First-principles data

formula & symmetry & case & theory & net atomic charge of Er from Bader analysis, defect charge state 0 [e] \\
\hline
GaAlSb2 & P-4m2 & Er on Al's site, an ordered alloy & r2SCAN+rVV10 & 1.60 \\